{"formula": "BiTi₂Sb", "sg": "P2₁, no. 4", "xc": "r2SCAN meta-GGA", "mean distance from Bi to its 13 nearest neighbours [Å]": 3.156, "mean distance from Sb to its 13 nearest neighbours [Å]": 3.145}